First-principles data

r2SCAN predicts that AsCdGaS (space group R3m) has a theoretical Kane energy parameter of the lowest vertical band-to-band transition of 9.90 eV.

r2SCAN+rVV10 gives CsO₂Sc (space group Pna2₁) (gap: HSE06, wavelength: 589, thickness: 500) a theoretical Kane energy parameter of the lowest vertical band-to-band transition of 0.00 eV.

r2SCAN+rVV10 predicts that F₄In₂OZr (space group Pnma) has a theoretical Kane energy parameter of the lowest vertical band-to-band transition of 2.79 eV.

r2SCAN+rVV10 gives AgPRb₂ (space group Cmcm) a theoretical Kane energy parameter of the lowest vertical band-to-band transition of 0.29 eV and a theoretical energy of the absorption threshold above the fundamental gap of 0.38 eV.

r2SCAN predicts that TiNbSbO6 (space group P21/c) has a theoretical Kane energy parameter of the lowest vertical band-to-band transition of 0.00 eV.

r2SCAN gives AsP₄Sc (space group P2₁/m) a theoretical Kane energy parameter of the lowest vertical band-to-band transition of 0.32 eV.

r2SCAN+rVV10 predicts that B₂Ba₃S₆ (space group R3̄c) has a theoretical Kane energy parameter of the lowest vertical band-to-band transition of 0.02 eV.

r2SCAN+D4 gives ClSSb (space group P2₁/m) a theoretical Kane energy parameter of the lowest vertical band-to-band transition of 0.82 eV.

r2SCAN+rVV10 gives AlIO (space group Pca2₁) (gap: G0W0, wavelength: 230, thickness: 500) a theoretical Kane energy parameter of the lowest vertical band-to-band transition of 0.55 eV.

r2SCAN predicts that AsPSe3 (space group P3) (gap: HSE06, wavelength: 589, thickness: 50) has a theoretical Kane energy parameter of the lowest vertical band-to-band transition of 0.13 eV.

r2SCAN+rVV10 gives As₃RbZn₄ (space group P4/mmm) a theoretical Kane energy parameter of the lowest vertical band-to-band transition of 0.05 eV and a theoretical energy of the absorption threshold above the fundamental gap of 1.07 eV.

r2SCAN predicts that BaSrS2 (space group R-3m) (gap: HSE06, wavelength: 589, thickness: 500) has a theoretical Kane energy parameter of the lowest vertical band-to-band transition of 1.45 eV.

r2SCAN gives ClOSb (space group P2₁/c) a theoretical Kane energy parameter of the lowest vertical band-to-band transition of 0.03 eV.

r2SCAN predicts that AsRhSb (space group P2₁/c) (gap: HSE06, wavelength: 589, thickness: 500) has a theoretical Kane energy parameter of the lowest vertical band-to-band transition of 0.17 eV.

r2SCAN+rVV10 gives AsTeI (space group P3m1) a theoretical Kane energy parameter of the lowest vertical band-to-band transition of 2.21 eV.

r2SCAN+rVV10 gives Na2SnO2 (space group Pbca) a theoretical Kane energy parameter of the lowest vertical band-to-band transition of 0.00 eV.

r2SCAN+rVV10 predicts that Ca3SbAs (space group R-3) has a theoretical Kane energy parameter of the lowest vertical band-to-band transition of 2.67 eV and a theoretical energy of the absorption threshold above the fundamental gap of 0.14 eV.

r2SCAN+rVV10 predicts that CrVO4-type O₄PTi (space group Cmcm) has a theoretical Kane energy parameter of the lowest vertical band-to-band transition of 0.00 eV.

r2SCAN predicts that ordered K₂Se₀.₅S₀.₅ (space group P4/mmm) has a theoretical Kane energy parameter of the lowest vertical band-to-band transition of 0.20 eV.

r2SCAN+rVV10 gives tetragonal AuCsI₃ perovskite a theoretical Kane energy parameter of the lowest vertical band-to-band transition of 3.41 eV.

r2SCAN+rVV10 gives Li4TiCuP3 (space group Imm2) a theoretical Kane energy parameter of the lowest vertical band-to-band transition of 0.17 eV.

r2SCAN predicts that BaGa₂H₂P (space group Cm) has a theoretical Kane energy parameter of the lowest vertical band-to-band transition of 5.66 eV and a theoretical energy of the absorption threshold above the fundamental gap of 0.04 eV.

r2SCAN+rVV10 gives CsZnPO4 (space group Pnma) a theoretical Kane energy parameter of the lowest vertical band-to-band transition of 0.00 eV.

r2SCAN+rVV10 predicts that Rb3OBr (space group Pm-3m) has a theoretical Kane energy parameter of the lowest vertical band-to-band transition of 0.41 eV and a theoretical energy of the absorption threshold above the fundamental gap of 0.19 eV.

r2SCAN gives Cu₂In₅Li₃O₁₀ (space group P2/m) a theoretical Kane energy parameter of the lowest vertical band-to-band transition of 0.00 eV.

r2SCAN+rVV10 predicts that PtRhSBr5 (space group P-1) (gap: HSE06, wavelength: 589, thickness: 500) has a theoretical Kane energy parameter of the lowest vertical band-to-band transition of 0.00 eV.

r2SCAN predicts that Ge2TeSe (space group R3m) has a theoretical Kane energy parameter of the lowest vertical band-to-band transition of 2.27 eV.

r2SCAN+rVV10 predicts that Br₅SbZn₄ (space group Pmm2) has a theoretical Kane energy parameter of the lowest vertical band-to-band transition of 0.24 eV.

r2SCAN+rVV10 predicts that BGaHgSe₄ (space group Pc) (gap: G0W0, wavelength: 589, thickness: 500) has a theoretical Kane energy parameter of the lowest vertical band-to-band transition of 4.55 eV.

r2SCAN predicts that Ba₂Br₂F₄O₂U (space group C2/m) has a theoretical Kane energy parameter of the lowest vertical band-to-band transition of 0.00 eV.

r2SCAN+rVV10 gives Br₂MoO₂ (space group Cc) a theoretical Kane energy parameter of the lowest vertical band-to-band transition of 0.03 eV.

r2SCAN predicts that F₄OSnTi (space group P4) has a theoretical Kane energy parameter of the lowest vertical band-to-band transition of 0.05 eV.